First-principles data

Q: What does LAK on r²SCAN geometries give for an O atom (bonded to 4 Zn; 2.79 Å from the defect) at an O vacancy (charge 0; the missing O was bonded to 1 In and 3 Zn; nearest metals Zn at 1.6 Å, Zn at 1.7 Å, In at 2.2 Å, Zn at 2.6 Å and Zn at 3.1 Å) in amorphous In-Zn oxide (In:Zn = 1:5) (remark: such values missed their lab check; a learned potential made the glass)?
A: The ¹⁷O quadrupole coupling constant (C_Q) is 1.46 MHz.

Q: What does rev-vdW-DF2 on r²SCAN+rVV10 geometries give for one Ne atom in amorphous SiO<sub>2</sub> (low density) (at the bottleneck of one simulation cell, within a ring of 8 Si and 8 O, centered 2.29 Å from the nearest atom of the unperturbed glass, shortest contact Ne···O 2.51 Å) (remark: not checked against measurements; the glass is a bond-switching model)?
A: The permeation barrier (highest point on the lowest-barrier path through the glass, relative to the free gas) is 0.25 eV and the diffusion energy barrier ΔE<sub>diff</sub> (top of the easiest pathway through the glass, with the lowest-energy site as zero) is 0.32 eV.

Task: estimate the HSE06 hybrid DFT result for Al on Si's site in β-Si3N4 (P63/m) (charge 0, spin 1/2, about Cs symmetry, nucleus: Si with 4 N at 1.73 to 1.74 Å, 4.25 Å from the atom with the most spin, mean of 2 alike).
Answer: site spin magnetisation (Voronoi-cell integration) 0.000 electrons

Task: estimate the r²SCAN+rVV10//rev-vdW-DF2 result for the reaction CH3C(CH2)C(C)CH2* + O* → CH2C(C)C(CH2)CH2* + OH* on Ru(10-15) (remark: the same calculation in rev-vdW-DF2 missed its lab check; the barrier may be too low, as DFT didn't follow the whole path).
Answer: E<sub>act</sub> vs. separately adsorbed reactants 1.76 eV

Q: What does r²SCAN+rVV10 with PBEsol's Born charges and ε∞ give for Hf-substituted perovskite BaTiO<sub>3</sub> (5 Hf on Ti sites per 8 formula units) (one quasi-random cell, stress-free, space group Amm2, pseudocubic axes a ≤ b ≤ c, single domain at 0 K and fixed strain) (remark: this method missed its lab check; the cell is polar, so this may be a frozen ferroelectric's response)?
A: The mean static dielectric constant ε<sub>0</sub> is 49.6, the ε<sub>s</sub> along a is 59.7, the static permittivity ε<sub>b</sub> is 44.6 and the c-axis static dielectric constant is 44.6.

Task: estimate the PBEsol (partly with r²SCAN force constants) + T-matrix and Boltzmann transport result for interstitial Fe in monoclinic HfO2 (P21/c) (charge +3, 3 unpaired electrons, no free-carrier scattering, 1e20 defects/cm³, averaged over directions) (remark: the same calculation in r2SCAN missed its lab check on dopants that give free carriers; the defect's scattering is probably a little low; leaves out scattering by the defect's spin or reorientation; the host's anharmonic force constants fit less well than usual).
Answer: lattice thermal conductivity reduction at 300 K 22 % and Δ(1/κ) at 300 K 21 m K/kW

Task: estimate the rev-vdW-DF2 on r²SCAN+rVV10 geometries result for the reaction Si-CH3 + NH3 → Si-NH2 + CH4 of one molecule with one Si-CH3 bond in amorphous organosilicate dielectric (SiCOH) containing one -CH3 group per silicon atom (simulated as Si<sub>22</sub>C<sub>22</sub>O<sub>33</sub>H<sub>66</sub>) (scissile bond of 1.84 Å chosen to give a low-energy transition structure, attacked Si center bearing 3 O and 1 C, departing C bearing 3 H and 1 Si, angled 111°, 111° and 112° from that bond) (remark: barely checked against measurements; the glass is a bond-switching model; probably about 0.2 eV too low, to judge by coupled cluster on molecules).
Answer: E(TS) − E(free molecule) − E(empty glass) 1.62 eV and energy barrier relative to the most stable pre-reaction complex at the bond 1.86 eV

Q: What does HSE06 on r²SCAN geometries give for an In atom (bonded to 5 O; 3.47 Å from the defect) at interstitial H (charge +1; as a hydroxyl; nearest metals Ga at 2.4 Å, In at 2.6 Å, In at 2.6 Å, In at 2.9 Å and Ga at 3.2 Å) in amorphous phase of In-Ga-Zn-O with 4:1:1 cation stoichiometry (remark: such values missed their lab check, which had only other elements; a learned potential made the glass)?
A: The ¹¹⁵In nuclear quadrupole coupling constant (C_Q) is 55 MHz.

Q: What does scalar-relativistic r²SCAN give for an isolated neutral Ar–Hf atom pair (lowest-lying electronic state obtained)?
A: The HOMO eigenvalue at an interatomic distance of 0.7 Å is -4.00 eV, the HOMO eigenvalue at an interatomic distance of 0.8 Å is -4.14 eV, the HOMO eigenvalue at an interatomic distance of 0.9 Å is -4.26 eV, the HOMO eigenvalue at an interatomic distance of 1 Å is -3.88 eV, the HOMO eigenvalue at an interatomic distance of 1.1 Å is -4.06 eV and the HOMO eigenvalue at an interatomic distance of 1.2 Å is -3.76 eV.

Task: estimate the ωB97M-V//ωB97X-D3(BJ) result for the gas-phase dissociation Ta(NtBu)Br3⁺ → Ta(NtBu)Br2⁺ + Br (remark: not checked against measurements).
Answer: dissociation energy at 0 K 2.74 eV

Task: estimate the LC-ωPBE-D3(BJ)/SMD//B3LYP-D4 result for H<sub>3</sub>PO<sub>4</sub> attack on Ge(OH)<sub>3</sub>-F with Ge–F cleavage in water (plus 3 explicit H2O, etchant conc. 1 M, proceeding associatively) (remark: this method missed its lab check; the change with temperature is unreliable).
Answer: per-bond log10 TST rate (rate in s⁻¹) for 1 M etchant at T = 80 °C 5.3 and per-bond log10 TST rate (rate in s⁻¹) for 1 M etchant at T = 160 °C 4.6

Task: estimate the transition-state theory on rev-vdW-DF2//r²SCAN+rVV10 result for the reaction C5H9O2* + H2 → tBuCOOH + H* at a full inhibitor layer of pivalic acid (bound by tBuCOOH + OH* → C5H9O2* + H2O; 3.6 per nm²) on amorphous Al2O3 with 7.2 OH per nm² (1.11 nm² cell, gas at 10 Pa) (remark: r2SCAN+rVV10 missed its lab check on layers' densities and losses; a higher saddle may lie on the way; one patch of a glass that a learned potential made; the slab has a lower form).
Answer: activation energy of the reaction from the adsorbed state, from the local Arrhenius slope at 250 °C 1.35 eV, log10 k<sub>fwd</sub> (k<sub>fwd</sub> in s⁻¹, adsorbed reactant) at 250 °C -4.0, log10(k_−1/s⁻¹) for the reverse step at 250 °C 10.8 and log10 of the reactive uptake coefficient at 250 °C -17.2

Task: estimate the RPBE result for the Ni adatom on NiAl(100) (CsCl-type, Al-terminated) (bulk-terminated, minimum-surface-energy termination) (remark: not checked against measurements; this ideal face wouldn't be stable in equilibrium).
Answer: effective formation energy at 300 °C relative to the stoichiometric bulk crystal 0.03 eV

Q: What does r2SCAN meta-GGA give for WSi<sub>2</sub> (I4/mmm) (C11b structure, (001)[110] shear, all other stress components relaxed)?
A: The effective elastic constant of the slowest sound wave at shear strain γ = 24.5% is 16.2 GPa.

Task: estimate the PBEsol on rescaled r²SCAN geometries result for a chlorine interstitial (Cl<sub>i</sub>) in IrAl (Pm-3m) (energetically preferred site, Cl with 2 Al and 2 Ir neighbors, HCl as the Cl source, H<sub>2</sub> released) (remark: not checked against measurements; the real crystal is probably full of vacancies, unlike this ideal one; the small cell strains the interstitial, raising its energy).
Answer: solution energy E<sub>sol</sub> excluding zero-point energy 8.73 eV and ΔE<sub>sol</sub> (with r2SCAN ZPE correction) 8.76 eV

Q: What does ωB97M(2)//PBE0-D3(BJ) give for the gas-phase reaction MnF2 → MnF + F?
A: The bond strength as the dissociation enthalpy at T = 298 K is 532.4 kJ/mol.